The Co interstitial (Co_i) in ordered CdSe0.75S0.25 [Pmn21, #31] was studied in the study of a defect in HSE06 (with r2SCAN's lattice and size correction), where its deepest defect energy level above the VBM or below the CBM, whichever is closer (DFT-HSE06) equals 0.80 eV.
F on O's site in GaVO4 [I-4] was studied in the study of a defect in HSE06 (with r2SCAN's lattice and size correction), where its deepest defect energy level above the VBM or below the CBM, whichever is closer (DFT-HSE06) equals 2.01 eV and its impurity donor depth below the bottom of the conduction band with the HSE06 hybrid functional equals 2.01 eV.
Within a hydrogen-like model (on r2SCAN's band mass), Ta on Sn's site in CdIn2SnAs4 [I-42m] (remark: a hydrogen-like estimate) is found to have a deepest defect energy level above the VBM or below the CBM, whichever is closer (DFT-HSE06) of 0.00 eV and an E_C − E_D for Ta (HSE06) of 0.00 eV.
Hf incorporated on the Ba sublattice (Hf_Ba) in Ba2Ti3O8 [C2/m, #12] was studied in the study of a defect in HSE06 (with r2SCAN's lattice and size correction), where its deepest defect energy level above the VBM or below the CBM, whichever is closer (DFT-HSE06) equals 1.00 eV.
Within a hydrogen-like model (on r2SCAN's band mass), Ta incorporated on the Sn sublattice (Ta_Sn) in In2SnO5 [Pnma, #62] (remark: a hydrogen-like estimate) is found to have a deepest defect energy level above the VBM or below the CBM, whichever is closer (DFT-HSE06) of 0.01 eV and an E_C − E_D for Ta (HSE06) of 0.01 eV.
Within the study of a defect in HSE06 (with r2SCAN+rVV10's lattice and size correction), W on Bi's site in Bi2O2(TeO3) [Aem2] is found to have a deepest defect energy level above the VBM or below the CBM, whichever is closer (DFT-HSE06) of 1.26 eV.
F on O's site in Zr5Ti7O24 [Pc] was studied in the study of a defect in HSE06 (with r2SCAN's lattice and size correction), where its deepest defect energy level above the VBM or below the CBM, whichever is closer (DFT-HSE06) equals 0.75 eV and its impurity donor depth below the bottom of the conduction band with the HSE06 hybrid functional equals 0.75 eV.
Within a hydrogen-like model (on r2SCAN's band mass), F incorporated on the O sublattice (F_O) in Cd3(AsO4)(BO3) [Pna21, #33] (remark: a hydrogen-like estimate) is found to have a deepest defect energy level above the VBM or below the CBM, whichever is closer (DFT-HSE06) of 0.05 eV and an impurity donor depth below the bottom of the conduction band with the HSE06 hybrid functional of 0.05 eV.
Hf incorporated on the As sublattice (Hf_As) in As2Te2S [R-3m, #166] was studied in a hydrogen-like model (on r2SCAN+rVV10's band mass) (remark: a hydrogen-like estimate), where its deepest defect energy level above the VBM or below the CBM, whichever is closer (DFT-HSE06) equals 0.00 eV and its E_C − E_D for Hf (HSE06) equals 0.00 eV.
Br incorporated on the Te sublattice (Br_Te) in rock salt CaTe was studied in a hydrogen-like model (on r2SCAN+rVV10's band mass) (remark: a hydrogen-like estimate), where its deepest defect energy level above the VBM or below the CBM, whichever is closer (DFT-HSE06) equals 0.04 eV and its E_C − E_D for Br (HSE06) equals 0.04 eV.
Within a hydrogen-like model (on r2SCAN's band mass), La incorporated on the Ba sublattice (La_Ba) in Ba3Er2O5Te [P4/mmm, #123] (remark: a hydrogen-like estimate; 4f levels left out) is found to have a deepest defect energy level above the VBM or below the CBM, whichever is closer (DFT-HSE06) of 0.00 eV and an impurity donor depth below the bottom of the conduction band with the HSE06 hybrid functional of 0.00 eV.
Ba on Rb's site in Rb4SeBr2 [I41/amd] was studied in a hydrogen-like model (on r2SCAN+rVV10's band mass) (remark: a hydrogen-like estimate), where its deepest defect energy level above the VBM or below the CBM, whichever is closer (DFT-HSE06) equals 0.17 eV and its impurity donor depth below the bottom of the conduction band with the HSE06 hybrid functional equals 0.17 eV.
Within a hydrogen-like model (on r2SCAN's band mass), Zr incorporated on the Lu sublattice (Zr_Lu) in LuBiO4 [P2/c, #13] (remark: a hydrogen-like estimate) is found to have a deepest defect energy level above the VBM or below the CBM, whichever is closer (DFT-HSE06) of 0.00 eV and an E_C − E_D for Zr (HSE06) of 0.00 eV.
Within a hydrogen-like model (on r2SCAN's band mass), Si on Ga's site in InGaN2 [I-42d] (remark: a hydrogen-like estimate) is found to have a deepest defect energy level above the VBM or below the CBM, whichever is closer (DFT-HSE06) of 0.01 eV and an E_C − E_D for Si (HSE06) of 0.01 eV.
F incorporated on the O sublattice (F_O) in ilmenite CdSnO3 [R-3, #148] was studied in a hydrogen-like model (on r2SCAN+rVV10's band mass) (remark: a hydrogen-like estimate), where its deepest defect energy level above the VBM or below the CBM, whichever is closer (DFT-HSE06) equals 0.02 eV and its impurity donor depth below the bottom of the conduction band with the HSE06 hybrid functional equals 0.02 eV.
Within a hydrogen-like model (on r2SCAN's band mass), P incorporated on the Si sublattice (P_Si) in 2H-SiC [P63mc, #186] (remark: a hydrogen-like estimate) is found to have a deepest defect energy level above the VBM or below the CBM, whichever is closer (DFT-HSE06) of 0.05 eV and an impurity donor depth below the bottom of the conduction band with the HSE06 hybrid functional of 0.05 eV.
Ta incorporated on the Si sublattice (Ta_Si) in Cd2SnSiAs4 [I-4, #82] was studied in the study of a defect in HSE06 (with r2SCAN+rVV10's lattice and size correction), where its deepest defect energy level above the VBM or below the CBM, whichever is closer (DFT-HSE06) equals 0.09 eV and its E_C − E_D for Ta (HSE06) equals 0.09 eV.
Li incorporated on the Mo sublattice (Li_Mo) in MgMoN2 [P63/mmc, #194] was studied in the study of a defect in HSE06 (with r2SCAN's lattice and size correction), where its deepest defect energy level above the VBM or below the CBM, whichever is closer (DFT-HSE06) equals 0.55 eV.
Within the study of a defect in HSE06 (with r2SCAN+rVV10's lattice and size correction), Hf incorporated on the Ga sublattice (Hf_Ga) in ordered Ga0.875Al0.125Sb [F-43m, #216] is found to have a deepest defect energy level above the VBM or below the CBM, whichever is closer (DFT-HSE06) of 0.20 eV and an E_C − E_D for Hf (HSE06) of 0.20 eV.
W incorporated on the Ge sublattice (W_Ge) in ordered Sn0.75Ge0.25O2 [Immm, #71] was studied in the study of a defect in HSE06 (with r2SCAN's lattice and size correction), where its deepest defect energy level above the VBM or below the CBM, whichever is closer (DFT-HSE06) equals 1.03 eV.
Within a hydrogen-like model (on r2SCAN+rVV10's band mass), F incorporated on the O sublattice (F_O) in Sr2OCl2 [Ibam, #72] (remark: a hydrogen-like estimate) is found to have a deepest defect energy level above the VBM or below the CBM, whichever is closer (DFT-HSE06) of 0.06 eV and an impurity donor depth below the bottom of the conduction band with the HSE06 hybrid functional of 0.06 eV.
O on N's site in YSc5N6 [C2/m] was studied in a hydrogen-like model (on r2SCAN's band mass) (remark: a hydrogen-like estimate), where its deepest defect energy level above the VBM or below the CBM, whichever is closer (DFT-HSE06) equals 0.00 eV and its E_C − E_D for O (HSE06) equals 0.00 eV.
Within a hydrogen-like model (on r2SCAN+rVV10's band mass), Ge incorporated on the In sublattice (Ge_In) in CdIn4As4S [R3m, #160] (remark: a hydrogen-like estimate) is found to have a deepest defect energy level above the VBM or below the CBM, whichever is closer (DFT-HSE06) of 0.00 eV and an E_C − E_D for Ge (HSE06) of 0.00 eV.
Within the study of a defect in HSE06 (with r2SCAN's lattice and size correction), F incorporated on the O sublattice (F_O) in monoclinic Y2MoO6 is found to have a deepest defect energy level above the VBM or below the CBM, whichever is closer (DFT-HSE06) of 0.75 eV and an impurity donor depth below the bottom of the conduction band with the HSE06 hybrid functional of 0.75 eV.
Interstitial Zn in Li2TaNbO6 [R3] was studied in the study of a defect in HSE06 (with r2SCAN's lattice and size correction), where its deepest defect energy level above the VBM or below the CBM, whichever is closer (DFT-HSE06) equals 0.64 eV.
Within the study of a defect in HSE06 (with r2SCAN's lattice and size correction), Zr incorporated on the Sr sublattice (Zr_Sr) in BaSr3Ti4O12 [I4mm, #107] is found to have a deepest defect energy level above the VBM or below the CBM, whichever is closer (DFT-HSE06) of 0.30 eV.
Vanadium incorporated on the Cd sublattice in pyrochlore Cd2Ta2O7 was studied in the study of a defect in HSE06 (with r2SCAN's lattice and size correction), where its deepest defect energy level above the VBM or below the CBM, whichever is closer (DFT-HSE06) equals 1.81 eV.
The Cu interstitial (Cu_i) in SnNbO4 [Cm, #8] was studied in the study of a defect in HSE06 (with r2SCAN's lattice and size correction), where its deepest defect energy level above the VBM or below the CBM, whichever is closer (DFT-HSE06) equals 0.98 eV.
The Co interstitial (Co_i) in Ag2HgSiSe4 [I-42m, #121] was studied in the study of a defect in HSE06 (with r2SCAN+rVV10's lattice and size correction), where its deepest defect energy level above the VBM or below the CBM, whichever is closer (DFT-HSE06) equals 0.25 eV.
The Ga interstitial (Ga_i) in TmCuW2O8 [P2/c, #13] was studied in the study of a defect in HSE06 (with r2SCAN's lattice and size correction) (remark: 4f levels left out), where its deepest defect energy level above the VBM or below the CBM, whichever is closer (DFT-HSE06) equals 1.10 eV.
Within the study of a defect in HSE06 (in r2SCAN+rVV10's lattice), the Cu interstitial (Cu_i) in BiInTe3 [P21/m, #11] is found to have a deepest defect energy level above the VBM or below the CBM, whichever is closer (DFT-HSE06) of 0.03 eV.
Cl on Se's site in Ge2TeSe [Pm] was studied in a hydrogen-like model (on r2SCAN+rVV10's band mass) (remark: a hydrogen-like estimate), where its deepest defect energy level above the VBM or below the CBM, whichever is closer (DFT-HSE06) equals 0.00 eV and its E_C − E_D for Cl (HSE06) equals 0.00 eV.